Within rev-vdW-DF2, RhO(CHD)(ad) → RhO(ad) + CHD(ad) on rhodium (211) (chd: 1,3-cyclohexadiene) (remark: the barrier may be too low, as DFT didn't follow the whole path) is found to have a Rh-C bond length in the transition state (breaking bond) of 2.40 Å, an abs(ν_imag) at the TS, rigid slab of 69 1/cm, a net Bader charge of the adsorbate at the transition state of -0.42 e and a ZPE(TS) − ZPE(reactant state) of 0.00 eV.